Simulation summary

Au (space group No. 225), W diffusion via vacancies, on the Au sublattice, in a pair with one Au vacancy
functional: PBEsol on r2SCAN geometries
remark: not checked against measurements
barrier to long-range 3D migration: 1.89 eV
peak energy of the highest impurity–vacancy exchange step, measured from the most strongly bound impurity–vacancy pair: 1.89 eV
solute–vacancy binding enthalpy at 0 K (positive when the pair is bound): 0.06 eV

IrSi (space group No. 62), diffusion of interstitial Re, lattice constants ordered as b < a < c
functional: PBEsol on r2SCAN geometries
remark: not checked against measurements
activation energy for migration in the [010] direction: 1.91 eV
barrier to long-range 3D migration: 2.42 eV
dissolution energy of Re at the rate-limiting saddle point (reference: bulk rhenium): 5.15 eV

CaF2 (space group Fm-3m), La migration by the interstitial mechanism, path: the lowest for long-range travel, charge +3
functional: DFT-HSE06
remark: not checked against measurements
migration energy ΔEm: 3.02 eV
migration volume (positive if pressure raises the barrier): 19.2 Å3
strain derivative of the migration barrier for biaxial strain in the (001) plane (tensile positive), minimum over orientations: -193 meV/%
maximum ∂Em/∂ε_biax over orientations, (001) plane, tensile strain positive: -119 meV/%
minimum strain derivative of the migration barrier over orientations, uniaxial stress along [110] (tensile strain positive): -59 meV/%
upper limit over orientations of the slope of hopping barrier versus tensile strain, uniaxial loading along [110]: -13 meV/%

diffusion of the interstitial H along the coincidence interface of Al-terminated θ-CuAl2(001) with Ta-terminated WC-type TaN(0001), matched at 3:15 surface cells, rotated by 15°, TaN strained by 0.1% and -3.7%
functional: RPBE
remark: the same calculation in r2SCAN missed its lab check; an idealized interface
energy barrier to migration along [010]: 0.61 eV
energy barrier to migration along [-100]: 0.61 eV
lowest activation energy for migration along the boundary minus that in the bulk: 0.49 eV
migration barrier in the easiest direction minus the bulk's, plus the segregation energy: 0.20 eV